r2SCAN+U predicts that triclinic Ni7(PO4)6 (space group P-1, triclinic) has a cell volume per atom of 10.6 Å³/atom. DFT-r2SCAN gives hexagonal Zr4AuC2P (space group P-6m2, hexagonal) a L* (CIELAB colour) of 68, an a* of -6, a yellowness (b*) of -7 and a CIELAB chroma C* of 9. r2SCAN+U+rVV10 gives Rb4MnBr7 (space group C2/m) a m_e* (DOS) of 5.4 m₀, a N_C (300 K) of 3.1e+20 cm^-3, an energy offset of the next same-spin conduction band of 2.80 eV, a hole effective mass m_p* of 5.3 m₀, a valence-band density-of-states effective mass of 9.3 m₀ and a 300 K effective density of valence-band states N_V of 7.1e+20 cm^-3. r2SCAN+U predicts that double perovskite Tb2NiMnO6 has a compression modulus of 196 GPa. DFT-HSE06 predicts that SrPdS2 (space group Cmcm) has a calculated minimum direct band gap of 1.57 eV and a calculated band gap in the presence of spin-orbit coupling of 1.45 eV. r2SCAN + spin-orbit coupling predicts that monoclinic Bi2IrSe4Cl (space group C2/m, monoclinic) has a valence-band spin splitting Δ_v of 0.00 meV, a valence-band spin-splitting coefficient α of 0.00 eV Å, a conduction band spin-splitting energy of 0.00 meV and a spin-splitting parameter α of the conduction band of 0.00 eV Å. DFT-r2SCAN predicts that V4Mo3Cr2 (space group C2/m) has a C46 of -3.8 GPa. DFT-r2SCAN predicts that Sc4AlC2Bi (space group P-6m2) has a modulus of rigidity of 60.8 GPa, a Young's modulus E of 150 GPa, a Poisson ratio (ν) of 0.24, a mass density of 5.00 g/cm³, a bulk modulus of 94.8 GPa and an elastic anisotropy (universal index) of 0.14. DFT-r2SCAN gives hexagonal Y3CoGa3Si2 (space group P-62m, hexagonal) a number of electrons in occupied 4p states per Ga atom of 2.2, an occupied Ga 4p band center relative to the Fermi level of -3.57 eV, a number of electrons in occupied 3p states per Si atom of 2.9 and an occupied Si 3p band center relative to the Fermi level of -2.96 eV. r2SCAN+rVV10 gives orthorhombic RbAgMnTe2 (space group Cmme, orthorhombic) a Mn spin moment magnitude (with SOC) of 4.26 Bohr magnetons. DFT-r2SCAN gives monoclinic Cs2Cr4O13 (space group P21/c, monoclinic) an electron effective mass along a direction 15° from [001] of 26 m₀. r2SCAN+rVV10 predicts that Nb4H3Se2S6 (space group P-6m2) has a net magnetization of 0.00 μB per atom. DFT-r2SCAN predicts that Ba2Mg3GaSn4 (space group P-4m2) has an ω_p of 3.83 eV, a Fermi velocity v_F (rms) of 8.13 ×10⁵ m/s, a ρλ of 33.1 ×10⁻¹⁶ Ω m², a lowest plasma frequency ω_p of 0.50 eV, a largest intraband plasma frequency of 4.68 eV and an electrical resistivity times electron mean free path (ρ·λ) for transport along the best axis of 22.4 ×10⁻¹⁶ Ω m². DFT-r2SCAN predicts that Y6Ge3S14 (space group P3) has an electron eff. mass (ab plane) of 2.5 m₀ and an effective mass of electrons along the crystallographic c axis of 0.43 m₀. DFT-r2SCAN gives tetragonal VPd9In2 (space group P4/mmm, tetragonal) a C11 of 212 GPa, a C12 of 152 GPa, a C13 of 140 GPa, a C33 of 200 GPa, a C44 of 81.0 GPa and a C66 of 89.5 GPa. DFT-r2SCAN gives tetragonal Ag2Cu2O3 (space group I41/amd, tetragonal) a m_h* (ab plane) of 3.0 m₀ and a hole effective mass along [001] of 1.9 m₀. DFT-r2SCAN predicts that orthorhombic ScGa2 (space group Imma, orthorhombic) has a compression modulus of 90 GPa. r2SCAN+rVV10 gives monoclinic Rb2NaUS4 (space group P2/m, monoclinic) a m_e* (DOS) of 17 m₀, a N_C (300 K) of 1.8e+21 cm^-3, an energy offset of the next same-spin conduction band of 0.00 eV, a valence-band density-of-states effective mass of 28 m₀, a 300 K effective density of valence-band states N_V of 3.8e+21 cm^-3 and an energy separation to the next valence band of the same spin of 0.24 eV. DFT-r2SCAN gives Ru-99 Mossbauer data on tetragonal Y2RuSn (space group P4/mmm, tetragonal) a δ_IS (Ru, rel. to Ru metal) of -0.04 mm/s, a signed quadrupole coupling constant (QCC) of Ru of 0.74 mm/s, an electric field gradient V_zz at Ru of 9.52 ×10²¹ V/m² and a ruthenium electric field gradient (EFG) asymmetry parameter of 0.00. DFT-r2SCAN predicts that rhombohedral Y4Ag2GaAl (space group R-3m, rhombohedral) has a ⟨V_Bader⟩(Y) of 17.3 Å³, a ⟨V_Bader⟩(Ag) of 29.1 Å³, a ⟨V_Bader⟩(Ga) of 32.0 Å³ and a ⟨V_Bader⟩(Al) of 30.6 Å³. DFT-r2SCAN gives tetragonal Mg4TiZn5 (space group P4/mmm, tetragonal) (remark: metallic, and in good metals electrons carry most of the heat) a ratio of bulk to shear moduli (K/G) of 2.10, a speed of longitudinal sound waves of 4.82 km/s, a transverse wave speed c_T of 2.60 km/s, an average elastic wave velocity v_m of 2.91 km/s, a Debye temperature of 338 K and a minimum lattice contribution to the thermal conductivity of 0.85 W/(m·K). DFT-r2SCAN gives Hf3Fe2Pd (space group P4/mmm) a nearest-neighbour Hf–Fe distance of 2.70 Å and a nearest-neighbour Hf–Pd distance of 2.87 Å. DFT-r2SCAN predicts that monoclinic Zr4Ir2In5 (space group P2/m, monoclinic) has an ε′(633 nm) of 1.4 and an ε_2 at 633 nm of 23. DFT-r2SCAN predicts that AgMn3Sn2S8 (space group R3m) has an electric field gradient V_zz at Ag of -0.39 ×10²¹ V/m², a silver electric field gradient (EFG) asymmetry parameter of 0.70, an electric field gradient V_zz at Mn of -0.73 ×10²¹ V/m², a manganese electric field gradient (EFG) asymmetry parameter of 0.90, an unsigned quadrupole coupling constant (QCC) of Mn of 5.85 MHz and a highest Mn NQR frequency of 1.57 MHz. DFT-r2SCAN gives LaMg4Rh2 (space group P42/mnm) a DOS(E_F) of 0.36 per eV per atom. DFT-r2SCAN predicts that triclinic Y2Ge2O7 (space group P-1, triclinic) has an energy spacing of the two uppermost valence bands of 0.03 eV. DFT-r2SCAN gives cubic NaNiH3 (space group Pm-3m, cubic) an average net Bader charge per Na atom of 0.84 e, an average net Bader charge per Ni atom of 0.41 e and an average net Bader charge per H atom of -0.42 e. DFT-r2SCAN predicts that orthorhombic CaNi5Si3 (space group Cmcm, orthorhombic) has a ⟨V_Bader⟩(Ca) of 13.4 Å³, a ⟨V_Bader⟩(Ni) of 13.3 Å³ and a ⟨V_Bader⟩(Si) of 14.1 Å³. r2SCAN + spin-orbit coupling gives monoclinic BaGa2GeS6 (space group C2/c, monoclinic) a valence-band spin splitting Δ_v of 0.00 meV, a valence-band spin-splitting coefficient α of 0.00 eV Å, a conduction band spin-splitting energy of 0.00 meV and a spin-splitting parameter α of the conduction band of 0.00 eV Å. DFT-r2SCAN predicts that orthorhombic ScHf5Zr2 (space group Fmm2, orthorhombic) has a C44 of 54.6 GPa, a C55 of 59.0 GPa and a C66 of 54.6 GPa. r2SCAN+rVV10 predicts that cubic Cs2KAmCl6 (space group Fm-3m, cubic) has a magnetization of 0.20 T. DFT-HSE06 predicts that rhombohedral BaMn(SO4)2 (space group R-3, rhombohedral) has a calculated minimum direct band gap of 6.68 eV.